Compound; Symmetry; Case; Method; Remark; Highest stable charge [e]; Lowest stable charge [e]
β-silicon carbide; -; Sc substitutional on Si (Sc_Si); DD-RSH-CAM; "a further charge may be stable; this method missed its lab check"; 0.00; -1
BN; F-43m; As on B's site; r²SCAN with HSE06 band edges; a further charge may be stable; 2; 0.00